Computed values

[r2SCAN meta-GGA] HfNbGa2 in Amm2: avg. Bader charge (Hf) = 1.40 e, avg. Bader charge (Nb) = 0.73 e, avg. Bader charge (Ga) = -1.06 e
[r2SCAN meta-GGA] La6Pd2N in P2_1/c: avg. Bader charge (La) = 0.96 e, avg. Bader charge (Pd) = -1.93 e, avg. Bader charge (N) = -1.81 e
[r2SCAN+rVV10] La8SiAs5 in I-4: avg. Bader charge (La) = 1.35 e, avg. Bader charge (Si) = -1.90 e, avg. Bader charge (As) = -1.78 e
[r2SCAN meta-GGA] Sr8AuIn2 in C2/m: avg. Bader charge (Sr) = 1.08 e, avg. Bader charge (Au) = -2.96 e, avg. Bader charge (In) = -2.85 e
[r2SCAN meta-GGA] Ag6InBi in P-6m2: avg. Bader charge (Ag) = -0.08 e, avg. Bader charge (In) = 0.35 e, avg. Bader charge (Bi) = 0.14 e
[r2SCAN+rVV10] Rb3CaCe2S6 in C2/m: avg. Bader charge (Rb) = 0.80 e, avg. Bader charge (Ca) = 1.53 e, avg. Bader charge (Ce) = 1.96 e, avg. Bader charge (S) = -1.31 e
[r2SCAN meta-GGA] Sc4ZrRh in P4/mmm: avg. Bader charge (Sc) = 0.92 e, avg. Bader charge (Zr) = -1.38 e, avg. Bader charge (Rh) = -2.29 e
[r2SCAN+rVV10] Cs4Mg3Cl10 in I4/mmm: avg. Bader charge (Cs) = 0.86 e, avg. Bader charge (Mg) = 1.75 e, avg. Bader charge (Cl) = -0.87 e
[r2SCAN meta-GGA] La8Ru3Rh in Cm: avg. Bader charge (La) = 0.89 e, avg. Bader charge (Ru) = -1.78 e, avg. Bader charge (Rh) = -1.80 e
[r2SCAN meta-GGA] Sc3Ru in Cmcm: avg. Bader charge (Sc) = 1.06 e, avg. Bader charge (Ru) = -3.19 e
[r2SCAN meta-GGA] Sc3FeZn2 in P4/mmm: avg. Bader charge (Sc) = 1.41 e, avg. Bader charge (Fe) = -1.52 e, avg. Bader charge (Zn) = -1.35 e
[r2SCAN meta-GGA] Ba2PO3N in Pnma: avg. Bader charge (Ba) = 1.58 e, avg. Bader charge (P) = 3.71 e, avg. Bader charge (O) = -1.59 e, avg. Bader charge (N) = -2.12 e
[r2SCAN meta-GGA] Ag6InSb in Pmm2: avg. Bader charge (Ag) = -0.06 e, avg. Bader charge (In) = 0.39 e, avg. Bader charge (Sb) = -0.01 e
[r2SCAN meta-GGA] NbPt6Al in P4/mmm: avg. Bader charge (Nb) = 1.75 e, avg. Bader charge (Pt) = -0.64 e, avg. Bader charge (Al) = 2.08 e
[r2SCAN+U] Tl3MoF7 in Cm: avg. Bader charge (Tl) = 0.89 e, avg. Bader charge (Mo) = 2.61 e, avg. Bader charge (F) = -0.75 e
[r2SCAN+rVV10] ZnInAsSe in R3m: avg. Bader charge (Zn) = 0.77 e, avg. Bader charge (In) = 0.90 e, avg. Bader charge (As) = -0.83 e, avg. Bader charge (Se) = -0.84 e
[r2SCAN+rVV10] C12H11Br2NO4 in P-1: avg. Bader charge (C) = 0.44 e, avg. Bader charge (H) = 0.09 e, avg. Bader charge (O) = -1.20 e, avg. Bader charge (N) = -1.26 e, avg. Bader charge (Br) = -0.05 e
[r2SCAN meta-GGA] Zr5CuBi3 in P6_3/mcm: avg. Bader charge (Zr) = 1.12 e, avg. Bader charge (Cu) = -1.28 e, avg. Bader charge (Bi) = -1.44 e
[r2SCAN meta-GGA] BaCaTaN3 in Cmcm: avg. Bader charge (Ba) = 1.41 e, avg. Bader charge (Ca) = 1.44 e, avg. Bader charge (Ta) = 2.45 e, avg. Bader charge (N) = -1.77 e
[r2SCAN+rVV10] CaLaSeS in R3m: avg. Bader charge (Ca) = 1.46 e, avg. Bader charge (La) = 1.60 e, avg. Bader charge (Se) = -1.49 e, avg. Bader charge (S) = -1.57 e
[r2SCAN+rVV10] Ba2CaTe2 in P4/mbm: avg. Bader charge (Ba) = 1.21 e, avg. Bader charge (Ca) = 0.59 e, avg. Bader charge (Te) = -1.51 e
[r2SCAN+rVV10] C13H3BBr6F2N2S in P-1: avg. Bader charge (F) = -0.86 e
[r2SCAN meta-GGA] HfNi4B4 in P42/nmc: avg. Bader charge (Hf) = 1.94 e, avg. Bader charge (Ni) = -0.11 e, avg. Bader charge (B) = -0.38 e
[r2SCAN+rVV10] KNaPdCl6 in P312: avg. Bader charge (K) = 0.88 e, avg. Bader charge (Na) = 0.88 e, avg. Bader charge (Pd) = 1.08 e, avg. Bader charge (Cl) = -0.47 e
[r2SCAN+rVV10] K4Pu3SbTe8 in R-3m: avg. Bader charge (K) = 0.79 e, avg. Bader charge (Pu) = 1.61 e, avg. Bader charge (Sb) = 0.76 e, avg. Bader charge (Te) = -1.09 e
[r2SCAN meta-GGA] Pd4CuAl3 in P4/mmm: avg. Bader charge (Pd) = -1.45 e, avg. Bader charge (Cu) = 0.16 e, avg. Bader charge (Al) = 1.87 e
[r2SCAN+rVV10] C4H12FNO4Os in Aem2: avg. Bader charge (N) = -1.06 e, avg. Bader charge (H) = 0.09 e, avg. Bader charge (Os) = 2.90 e, avg. Bader charge (C) = 0.22 e, avg. Bader charge (O) = -0.77 e, avg. Bader charge (F) = -0.76 e
[r2SCAN meta-GGA] Ca2Pt2In3 in C2/m: avg. Bader charge (Ca) = 1.39 e, avg. Bader charge (Pt) = -1.57 e, avg. Bader charge (In) = 0.11 e
[r2SCAN meta-GGA] ScPt9Ga2 in P4/mmm: avg. Bader charge (Sc) = 1.72 e, avg. Bader charge (Pt) = -0.41 e, avg. Bader charge (Ga) = 0.98 e
[r2SCAN meta-GGA] KSbF5 in Cm: avg. Bader charge (K) = 0.92 e, avg. Bader charge (Sb) = 2.79 e, avg. Bader charge (F) = -0.74 e
[r2SCAN+rVV10] LaY2ScS6 in R3: avg. Bader charge (La) = 1.95 e, avg. Bader charge (Y) = 2.05 e, avg. Bader charge (Sc) = 1.91 e, avg. Bader charge (S) = -1.33 e
[r2SCAN+U] Ag2CuCdCl6 in P1: avg. Bader charge (Ag) = 0.64 e, avg. Bader charge (Cu) = 1.01 e, avg. Bader charge (Cd) = 1.23 e, avg. Bader charge (Cl) = -0.59 e